Crystal & System & Method & Remark & Result \\
\hline
TiO$_2$/SiO$_2$ superlattice (rutile phase, (110) stacking) & 2 and 2 cation planes in turn, stress-free, space group Pma2, the ideal rutile cell's axes a ≤ b, single domain at 0 K and fixed strain & PBEsol & the same calculation in r2SCAN+rVV10 missed its lab check; functionals disagree on whether it's polar; the cell is polar, so this may be a frozen ferroelectric's response; undoped rutile TiO2 comes out much too soft & k value normal to the layers between fields of ±1 MV/cm 24.3; induced polarization P$_{ind}$ (1 MV/cm, E ⊥ layers) 2.06 μC/cm²; capacitive energy density with an electric field of 1 MV/cm across the layers 1.03 J/cm³ \\
TiO$_2$ in the anatase structure & (112) epilayer, biaxial strain -0.5%, SG C2/c, parent anatase axes, a ≤ b, single domain, T = 0 K, const. strain & r2SCAN+rVV10 with PBEsol's Born charges and ε∞ & this method missed its lab check & effective out-of-plane k value over ±1 MV/cm 51.2; electric-field-induced polarisation normal to the film plane at 1 MV/cm 4.44 μC/cm²; energy-storage density W at 1 MV/cm normal to the film 2.22 J/cm³ \\
TiO$_2$:Gd (rutile, 2 Gd_Ti + 1 V_O in 16 f.u.) & lowest-energy configuration found, relaxed to zero stress, space group P1, ideal rutile axes with a ≤ b, single domain at 0 K and constant strain & PBEsol & the same calculation in r2SCAN+rVV10 missed its lab check; the rutile cell is partly reconstructed; the rutile cell can't hold a distortion that may lower it; the field probably drives it into or near another form; the cell is polar, so this may be a frozen ferroelectric's response; undoped rutile TiO2 comes out much too soft & differential permittivity along c averaged over fields from −1 to +1 MV/cm 208; induced polarization P$_{ind}$ at E = 1 MV/cm (along c, stiffer polarity) 9.14 μC/cm²; energy-storage density W at E = 1 MV/cm (E ∥ c, stiffer polarity) 4.40 J/cm³; field-induced polarization at 1 MV/cm along c (softer field polarity) 27.51 μC/cm²; energy stored per unit volume at 1 MV/cm with the field along c in the more easily polarised sense 14.99 J/cm³ \\
perovskite cell of 8 BaTiO$_3$ units with co-substitution of 1 Ti by Y and 1 O by F & most stable configuration found, fully relaxed, P1 symmetry, pseudocubic a ≤ b ≤ c, clamped single-domain values at 0 K & LDA & the same calculation in r2SCAN+rVV10 missed its lab check; the field probably drives it into or near another form; the cell is polar, so this may be a frozen ferroelectric's response & secant permittivity along a between ±1 MV/cm 92.8; induced polarization along the a axis at 1 MV/cm for the stiffer field polarity 3.52 μC/cm²; a-axis stored energy density U at 1 MV/cm for the stiffer polarity 1.68 J/cm³; dielectric polarisation induced along a by a 1 MV cm⁻¹ field in the higher-permittivity sense 12.73 μC/cm²; energy storage density (ESD) at 1 MV/cm in the softer of the ±a directions 6.78 J/cm³ \\
anatase TiO$_2$ supercell of 12 formula units with 4 Ti replaced by Al and 2 O vacancies & single SQS, zero stress, space group P1, ideal anatase axes with a ≤ b, single domain at 0 K and constant strain & PBEsol & the same calculation in r2SCAN+rVV10 missed its lab check & ΔD/(ε$_0$ ΔE) along b between E = ±1 MV/cm 16.6; ΔP$_b$ at 1 MV/cm (stiffer polarity) 1.38 μC/cm²; charged energy density for a b-axis field of 1 MV/cm with the dielectrically stiffer polarity 0.68 J/cm³; field-induced polarization at 1 MV/cm along b in the softer sense 1.39 μC/cm²; energy storage density at 1 MV/cm along b, in the softer direction 0.70 J/cm³ \\
a (001) superlattice of rock-salt MgO and BeO & 4 and 2 cation planes in turn, stress-free, space group Pmn21, pseudocubic axes a ≤ b, single domain at 0 K and fixed strain & r2SCAN+rVV10 with PBEsol's Born charges and ε∞ & not checked against measurements; the rock-salt cell is probably only metastable; r2SCAN+rVV10 misses the rise in permittivity seen in real (Be,Mg)O films & k value normal to the layers between fields of ±1 MV/cm 12.0; induced polarization P$_{ind}$ (1 MV/cm, E ⊥ layers) 0.97 μC/cm²; capacitive energy density with an electric field of 1 MV/cm across the layers 0.49 J/cm³ \\
TiO$_2$:Al (rutile, 2 Al_Ti + 1 V_O in 16 f.u.) & +1% biaxially strained (101) film, most stable arrangement identified, space group P1, axes as in ideal rutile, single-domain state at constant strain and 0 K & r2SCAN+rVV10 with PBEsol's Born charges and ε∞ & this method missed its lab check; the rutile cell can't hold a distortion that may lower it; for one orientation of the dopants; seems to include a switch that may be irreversible; the cell is polar, so this may be a frozen ferroelectric's response; undoped rutile TiO2 comes out much too soft & effective out-of-plane k value over ±1 MV/cm 202; out-of-plane induced polarization at 1 MV/cm (stiffer sense) 12.44 μC/cm²; stored energy density U (E = 1 MV/cm, out of plane, stiffer polarity) 5.08 J/cm³ \\
perovskite modification of CaHfO$_3$ & (110)-oriented film under -2% biaxial strain, Pnma phase, pseudocubic axes with a ≤ b, single domain, constant strain, T = 0 K & PBEsol & not checked against measurements & effective out-of-plane k value over ±1 MV/cm 25.4; electric-field-induced polarisation normal to the film plane at 1 MV/cm 2.16 μC/cm²; energy-storage density W at 1 MV/cm normal to the film 1.08 J/cm³ \\
Ruddlesden-Popper Sr2TiO4 with 1 La for Sr and 1 Al for Ti in 4 formula units & lowest arrangement found, stress-free, space group Pmm2, the ideal Ruddlesden-Popper cell's axes a ≤ b, single domain at 0 K and fixed strain & LDA & the same calculation in r2SCAN+rVV10 missed its lab check & ΔD/(ε$_0$ ΔE) along b between E = ±1 MV/cm 47.7; field-induced polarization along b at 1 MV/cm 4.14 μC/cm²; b-axis energy storage density (ESD) at 1 MV/cm 2.03 J/cm³ \\
perovskite SrTiO$_3$ with 4 Sr replaced by Ba in a supercell of 8 formula units & one quasi-random cell, (001) film clamped to the lattice of SrRuO3, space group P42mc, pseudocubic axes a ≤ b, single domain at 0 K and fixed strain & PBEsol & the same calculation in r2SCAN+rVV10 missed its lab check; for one orientation of the dopants; the cell is polar, so this may be a frozen ferroelectric's response; omits the quantum motion that keeps real SrTiO3 non-polar & effective out-of-plane k value over ±1 MV/cm 40.0; out-of-plane induced polarization at 1 MV/cm (stiffer sense) 3.19 μC/cm²; stored energy density U (E = 1 MV/cm, out of plane, stiffer polarity) 1.54 J/cm³ \\
rutile TiO$_2$ supercell (8 formula units) with 1 Lu and 1 Ta substituting for Ti atoms & lowest-energy ordering found, stress-free Cm structure, ideal rutile setting with a ≤ b, clamped single-domain response at 0 K & LDA & the same calculation in r2SCAN+rVV10 missed its lab check; the cell is polar, so this may be a frozen ferroelectric's response; undoped rutile TiO2 comes out much too soft & ΔD/(ε$_0$ ΔE) along b between E = ±1 MV/cm 136; ΔP$_b$ at 1 MV/cm (stiffer polarity) 10.69 μC/cm²; charged energy density for a b-axis field of 1 MV/cm with the dielectrically stiffer polarity 4.96 J/cm³; field-induced polarization at 1 MV/cm along b in the softer sense 13.14 μC/cm²; energy storage density at 1 MV/cm along b, in the softer direction 6.80 J/cm³ \\
TiO$_2$/ZrO$_2$ superlattice (rutile phase, (110) stacking) & layers alternately 2 and 1 cation planes thick, stress-free, space group P$\bar{1}$, a ≤ b in the ideal rutile setting, mechanically clamped single-domain response at 0 K & LDA & the same calculation in r2SCAN+rVV10 missed its lab check; the rutile cell can't hold a distortion that may lower it; undoped rutile TiO2 comes out much too soft & k value normal to the layers between fields of ±1 MV/cm 78.1; induced polarization P$_{ind}$ (1 MV/cm, E ⊥ layers) 6.82 μC/cm²; capacitive energy density with an electric field of 1 MV/cm across the layers 3.37 J/cm³ \\
rutile TiO$_2$ supercell (16 formula units) with 1 Al and 1 Ta substituting for Ti atoms & lowest arrangement found, stress-free, space group Fmmm, the ideal rutile cell's axes a ≤ b, single domain at 0 K and fixed strain & LDA & the same calculation in r2SCAN+rVV10 missed its lab check; undoped rutile TiO2 comes out much too soft & differential permittivity along c averaged over fields from −1 to +1 MV/cm 193; field-induced polarization at 1 MV/cm along the c axis 16.99 μC/cm²; energy-storage density W at E = 1 MV/cm (E ∥ c) 7.96 J/cm³ \\
layered Ruddlesden-Popper perovskite Ca$_2$TiO$_4$ & (001) film at 0% biaxial strain, space group Pbca, the ideal Ruddlesden-Popper cell's axes a ≤ b, single domain at 0 K and fixed strain & PBEsol & the same calculation in r2SCAN+rVV10 missed its lab check & effective out-of-plane k value over ±1 MV/cm 18.6; electric-field-induced polarisation normal to the film plane at 1 MV/cm 1.56 μC/cm²; energy-storage density W at 1 MV/cm normal to the film 0.78 J/cm³ \\
TiO$_2$:Mg (rutile, 1 Mg_Ti + 1 V_O in 8 f.u.) & single-domain epitaxial (001) film at 0 K, biaxial strain of 0%, fixed cell, most stable of the arrangements tested, Cm phase, ideal rutile frame with a ≤ b & PBEsol & the same calculation in r2SCAN+rVV10 missed its lab check; the cell is polar, so this may be a frozen ferroelectric's response; undoped rutile TiO2 comes out much too soft & effective out-of-plane k value over ±1 MV/cm 119; out-of-plane induced polarization at 1 MV/cm (stiffer sense) 10.32 μC/cm²; stored energy density U (E = 1 MV/cm, out of plane, stiffer polarity) 4.79 J/cm³ \\
(Ga, Mo) co-doped anatase TiO$_2$ (2 Ga_Ti + 1 Mo_Ti in 16 f.u.) & most stable configuration found, cell and ions fully relaxed, P$\bar{4}$m2 symmetry, ideal anatase axes (a ≤ b), single-domain response at fixed strain, T = 0 K & PBEsol & the same calculation in r2SCAN+rVV10 missed its lab check & ΔD/(ε$_0$ ΔE) along b between E = ±1 MV/cm 50.9; field-induced polarization along b at 1 MV/cm 4.42 μC/cm²; b-axis energy storage density (ESD) at 1 MV/cm 2.19 J/cm³ \\
rutile TiO2 with 3 Sc for Ti and 1 interstitial Sc in 12 formula units & lowest arrangement found, stress-free, space group P1, the ideal rutile cell's axes a ≤ b, single domain at 0 K and fixed strain & PBEsol & the same calculation in r2SCAN+rVV10 missed its lab check; the rutile cell can't hold a distortion that may lower it; undoped rutile TiO2 comes out much too soft & differential permittivity along c averaged over fields from −1 to +1 MV/cm 78.6; induced polarization P$_{ind}$ at E = 1 MV/cm (along c, stiffer polarity) 6.65 μC/cm²; energy-storage density W at E = 1 MV/cm (E ∥ c, stiffer polarity) 3.29 J/cm³; field-induced polarization at 1 MV/cm along c (softer field polarity) 7.09 μC/cm²; energy stored per unit volume at 1 MV/cm with the field along c in the more easily polarised sense 3.56 J/cm³ \\
perovskite SrTiO$_3$ with 3 Sr replaced by Ba in a supercell of 4 formula units & lowest arrangement found, (110) film at -2% biaxial strain, space group Pmm2, pseudocubic axes a ≤ b, single domain at 0 K and fixed strain & PBEsol & the same calculation in r2SCAN+rVV10 missed its lab check; for one orientation of the dopants; the cell is polar, so this may be a frozen ferroelectric's response; omits the quantum motion that keeps real SrTiO3 non-polar & effective out-of-plane k value over ±1 MV/cm 53.9; out-of-plane induced polarization at 1 MV/cm (stiffer sense) 3.98 μC/cm²; stored energy density U (E = 1 MV/cm, out of plane, stiffer polarity) 1.88 J/cm³ \\
Ruddlesden-Popper Sr$_3$Ti$_2$O$_7$ with 1 Sr replaced by Pb per 2 formula units & stress-free, space group P1, the ideal Ruddlesden-Popper cell's axes a ≤ b, single domain at 0 K and fixed strain & PBEsol & the same calculation in r2SCAN+rVV10 missed its lab check; the cell is polar, so this may be a frozen ferroelectric's response & secant permittivity along a between ±1 MV/cm 163; induced polarization along the a axis at 1 MV/cm for the stiffer field polarity 13.85 μC/cm²; a-axis stored energy density U at 1 MV/cm for the stiffer polarity 5.79 J/cm³; dielectric polarisation induced along a by a 1 MV cm⁻¹ field in the higher-permittivity sense 14.75 μC/cm²; energy storage density (ESD) at 1 MV/cm in the softer of the ±a directions 5.91 J/cm³ \\
perovskite modification of NaTaO$_3$ & single-domain P21/m film, (001) orientation, biaxial strain of +1%, a ≤ b in pseudocubic notation, fixed cell at 0 K & LDA & the same calculation in r2SCAN+rVV10 missed its lab check; the soft mode is very sensitive to the pseudopotentials & effective out-of-plane k value over ±1 MV/cm 84.3; electric-field-induced polarisation normal to the film plane at 1 MV/cm 7.38 μC/cm²; energy-storage density W at 1 MV/cm normal to the film 3.60 J/cm³ \\
TiO$_2$ (anatase, 8 f.u. cell, 2 Hf in place of Ti) & single quasi-random structure, sp. gr. C2/m, a ≤ b (ideal anatase axes), single domain at 0 K, cell fixed at its stress-free shape and volume & LDA & the same calculation in r2SCAN+rVV10 missed its lab check; functionals give different space groups & secant permittivity along a between ±1 MV/cm 68.4; field-induced polarization along a at 1 MV/cm 5.97 μC/cm²; stored energy density at 1 MV/cm along a 2.88 J/cm³ \\
perovskite SrTiO3 with 1 La for Sr and 1 Al for Ti in 4 formula units & lowest arrangement found, (001) film clamped to the lattice of SrRuO3, space group P1, pseudocubic axes a ≤ b, single domain at 0 K and fixed strain & r2SCAN+rVV10 with PBEsol's Born charges and ε∞ & this method missed its lab check; for one orientation of the dopants; the cell is polar, so this may be a frozen ferroelectric's response; omits the quantum motion that keeps real SrTiO3 non-polar & effective out-of-plane k value over ±1 MV/cm 56.3; out-of-plane induced polarization at 1 MV/cm (stiffer sense) 4.87 μC/cm²; stored energy density U (E = 1 MV/cm, out of plane, stiffer polarity) 2.41 J/cm³ \\
perovskite CaTiO$_3$ supercell of 8 formula units with 1 Ti replaced by Al and another 1 by Nb & lowest arrangement found, stress-free, space group P-1, pseudocubic axes a ≤ b ≤ c, single domain at 0 K and fixed strain & PBEsol & the same calculation in r2SCAN+rVV10 missed its lab check; r2SCAN+rVV10 overestimates undoped CaTiO3's permittivity & differential permittivity along c averaged over fields from −1 to +1 MV/cm 147; field-induced polarization at 1 MV/cm along the c axis 12.89 μC/cm²; energy-storage density W at E = 1 MV/cm (E ∥ c) 4.73 J/cm³ \\
Ruddlesden-Popper Sr2TiO4 with 2 Ba for Sr in 4 formula units & lowest arrangement found, stress-free, space group Pmma, the ideal Ruddlesden-Popper cell's axes a ≤ b, single domain at 0 K and fixed strain & PBEsol & the same calculation in r2SCAN+rVV10 missed its lab check & ΔD/(ε$_0$ ΔE) along b between E = ±1 MV/cm 110; field-induced polarization along b at 1 MV/cm 9.67 μC/cm²; b-axis energy storage density (ESD) at 1 MV/cm 4.31 J/cm³ \\
perovskite CaTiO$_3$ with 1 Ti replaced by Ge in a supercell of 8 formula units & monodomain P$\bar{1}$ crystal, stress-free lattice, a ≤ b ≤ c in the pseudocubic frame, fixed-strain values at 0 K & LDA & the same calculation in r2SCAN+rVV10 missed its lab check; r2SCAN+rVV10 overestimates undoped CaTiO3's permittivity & differential permittivity along c averaged over fields from −1 to +1 MV/cm 105; field-induced polarization at 1 MV/cm along the c axis 9.19 μC/cm²; energy-storage density W at E = 1 MV/cm (E ∥ c) 4.19 J/cm³ \\
Al/Cl co-substituted anatase TiO$_2$ with 2 Al on the Ti sublattice and 2 Cl on the O sublattice per 8 f.u. & most stable configuration found, cell and ions fully relaxed, P$\bar{1}$ symmetry, ideal anatase axes (a ≤ b), single-domain response at fixed strain, T = 0 K & r2SCAN+rVV10 with PBEsol's Born charges and ε∞ & this method missed its lab check & secant permittivity along a between ±1 MV/cm 20.6; field-induced polarization along a at 1 MV/cm 1.74 μC/cm²; stored energy density at 1 MV/cm along a 0.87 J/cm³ \\
Ruddlesden-Popper Sr2ZrO4 & (001) film at -2% biaxial strain, space group Pbca, the ideal Ruddlesden-Popper cell's axes a ≤ b, single domain at 0 K and fixed strain & r2SCAN+rVV10 with PBEsol's Born charges and ε∞ & not checked against measurements & effective out-of-plane k value over ±1 MV/cm 14.5; electric-field-induced polarisation normal to the film plane at 1 MV/cm 1.19 μC/cm²; energy-storage density W at 1 MV/cm normal to the film 0.60 J/cm³ \\
rutile-structured TiO$_2$ with 1 aluminum substituted for titanium and 1 interstitially incorporated hydrogen per 8 formula units & most stable configuration considered, (001) epilayer with +2% biaxial strain, P1 symmetry, undistorted rutile axes ordered so that a ≤ b, one domain, fixed cell, 0 K & PBEsol & the same calculation in r2SCAN+rVV10 missed its lab check; the cell is polar, so this may be a frozen ferroelectric's response; undoped rutile TiO2 comes out much too soft & effective out-of-plane k value over ±1 MV/cm 164; out-of-plane induced polarization at 1 MV/cm (stiffer sense) 13.70 μC/cm²; stored energy density U (E = 1 MV/cm, out of plane, stiffer polarity) 6.32 J/cm³ \\
perovskite SrTiO3 with 4 Ba for Sr in 8 formula units & one quasi-random cell, (001) film at +3% biaxial strain, space group Ama2, pseudocubic axes a ≤ b, single domain at 0 K and fixed strain & r2SCAN+rVV10 with PBEsol's Born charges and ε∞ & this method missed its lab check; for one orientation of the dopants; the cell is polar, so this may be a frozen ferroelectric's response; omits the quantum motion that keeps real SrTiO3 non-polar & effective out-of-plane k value over ±1 MV/cm 65.7; electric-field-induced polarisation normal to the film plane at 1 MV/cm 5.73 μC/cm²; energy-storage density W at 1 MV/cm normal to the film 2.82 J/cm³ \\
layered Ruddlesden-Popper perovskite Sr$_4$Ti$_3$O$_{10}$ & (001) film at -2% biaxial strain, space group Cmce, the ideal Ruddlesden-Popper cell's axes a ≤ b, single domain at 0 K and fixed strain & r2SCAN+rVV10 with PBEsol's Born charges and ε∞ & this method missed its lab check & effective out-of-plane k value over ±1 MV/cm 50.7; electric-field-induced polarisation normal to the film plane at 1 MV/cm 4.40 μC/cm²; energy-storage density W at 1 MV/cm normal to the film 2.19 J/cm³ \\
perovskite SrZrO$_3$ with 2 Sr replaced by Ca in a supercell of 8 formula units & single-domain crystal at 0 K modeled by one zero-stress SQS, strain held fixed, space group P21/m, pseudocubic lattice constants a ≤ b ≤ c & LDA & not checked against measurements & secant permittivity along a between ±1 MV/cm 38.9; field-induced polarization along a at 1 MV/cm 3.35 μC/cm²; stored energy density at 1 MV/cm along a 1.67 J/cm³ \\
perovskite SrTiO$_3$ with 4 Sr replaced by Ca in a supercell of 8 formula units & one quasi-random cell, (110) film at -2% biaxial strain, space group Pm, pseudocubic axes a ≤ b, single domain at 0 K and fixed strain & r2SCAN+rVV10 with PBEsol's Born charges and ε∞ & this method missed its lab check; the perovskite cell's tilts and polarity may come from its cation order; for one orientation of the dopants; the cell is polar, so this may be a frozen ferroelectric's response; omits the quantum motion that keeps real SrTiO3 non-polar & effective out-of-plane k value over ±1 MV/cm 105; out-of-plane induced polarization at 1 MV/cm (stiffer sense) 7.15 μC/cm²; stored energy density U (E = 1 MV/cm, out of plane, stiffer polarity) 3.35 J/cm³ \\